First-principles data

| Formula | Symmetry | System | Method | Remark | Semi-local DFT electron affinity (EA) [eV] | Ionization potential (semilocal DFT) [eV] |
|---|---|---|---|---|---|---|
| Rb₂ZnGeTe₄ | I4̄2m | (110) slab | r2SCAN+rVV10 | about 2.6 eV more on a face of like energy | 2.32 | 2.99 |
| NaHoTe₂ | R3̄m | (101̄4) slab | r2SCAN+rVV10 | about 1.8 eV less on a face of like energy; 4f levels left out | 3.52 | 4.97 |